| formula | symmetry | case | theory | AMSET-calculated n-type mobility at room temperature along the axis with the second-highest mobility [cm2/V·s] | relative contribution of polar optical phonons to electron scattering in the pure crystal at room temperature [%] | inverse electron lifetime due to polar phonons in the impurity-free crystal at room temperature [per ps] | AMSET carrier mobility at an n-type doping level of 10¹⁹ cm⁻³ and T = 300 K [cm2/V·s] | electron conductivity σn at room temperature (10¹⁹ electrons/cm³, AMSET) [S/cm] | maximum n-type power factor along the best axis at room temperature (AMSET) [μW/(cm K²)] |
|---|---|---|---|---|---|---|---|---|---|
| CdMgSe2 | P-4m2 | temperature: 300, carriers: electrons, doping: 19 | r²SCAN | 210 | 94 | 45.5 | 230 | 368 | 5.0 |
| orthorhombic BiSbSe3 | - | temperature: 300, carriers: electrons, doping: 19 | r²SCAN | 31 | 98 | 103.6 | 53 | 84 | 14.9 |